Computed values

ordered Hg0.5Zn0.5Te (No. 115), tellurium self-interstitial / r²SCAN+rVV10 with HSE06 band edges / 0–0 transition energy for electron capture starting from charge state +1 0.62 eV / relaxation energy for electron capture in charge state +1 0.18 eV / avg. phonon energy (e⁻ capture at q = +1) 17 meV / lower bound on the Huang–Rhys factor S for electron capture in charge state +1 10.5 / classical nonradiative multiphonon (NMP) barrier for electron capture in charge state +1 0.28 eV / luminescence peak if a centre of charge +1 captures an electron radiatively 0.45 eV
Ni2Si3(10-13) (No. 194), Ni-terminated, with NiSi beneath / DFT-r2SCAN / mean in-plane tensile surface stress -1.4 N/m
AgBa2Si3(010) (No. 70), terminated by half a plane of Ba, with AgSi2 beneath / DFT-r2SCAN / vacuum work function 2.15 eV
MAX-phase V2GeC(0001), Ge-terminated, with V beneath / DFT-r2SCAN / vacuum work function 5.46 eV
RhBa4O6(02-21) (No. 167), terminated by half a plane of Ba2Rh, with O beneath / DFT-r2SCAN / vacuum work function 2.57 eV
ZrSiO4 (I41/amd), F on O's site next to N on O's site / DFT-HSE06 (remark: F_O–N_O(+5) may not be converged; the host may rearrange around F_O–N_O(+5)) / metastable (5+/4+) charge transition level above the VBM 1.31 eV / metastable (5+/4+) charge transition level below the CBM 5.14 eV
ternary skutterudite Rh2Ge3Se3(11-20) (No. 148), Se-terminated, with Ge beneath, from the bulk band edges / DFT-HSE06 / valence band maximum below the vacuum level 4.93 eV
rock salt SrO (No. 225), sulfur incorporated on the oxygen sublattice, defect formation energy minimized over growth conditions / r²SCAN with HSE06 band edges (remark: further charges may be stable) / formation energy with the Fermi level at midgap 1.64 eV
Bi4Pd4Sr3(107) (No. 71), Pd-terminated, with Pd and 2 Bi beneath / r²SCAN+rVV10 / perpendicular relaxation of the outermost palladium atoms away from the slab's central plane -0.49 Å
Ba2TeI2 (P-3m1) / r²SCAN+rVV10 / enthalpy of formation -2.04 eV/atom
ZnO, pair made of nitrogen incorporated on the oxygen sublattice and the lithium interstitial / PBE0 / (+/0) charge transition level above the VBM 1.17 eV
α-quartz GeO2, diffusion of interstitial ruthenium, charge state +2, unpaired electrons: 2 / DFT-r2SCAN (remark: If the spin changes on the way, to 4 unpaired electrons, the barrier in r2SCAN could be as low as 0.44 eV; If the spin changes on the way, to 4 unpaired electrons, the barrier in HSE06 could be as low as 0.42 eV) / E_mig along [0 0 1] 0.62 eV / Em (3D, upper bound) 1.49 eV
SnCdCu2Te4(110) (No. 121), CdSnTe2-terminated, with Cu2Te2 beneath, from the bulk band edges / DFT-HSE06 / valence band maximum below the vacuum level 5.36 eV
AgLaTeS(10-14) (No. 166), AgS-terminated, with LaTe beneath / r²SCAN+rVV10 / mean in-plane tensile surface stress 1.0 N/m
1T-HfS2 (No. 164), fluorine incorporated on the sulfur sublattice / r²SCAN+rVV10 with HSE06 band edges (remark: further charges may be stable) / (+/0) charge transition level above the VBM 1.83 eV / (+/0) charge transition level below the CBM 0.02 eV
M-type TaGdO4 (No. 15) / DFT-r2SCAN / enthalpy of formation -3.51 eV/atom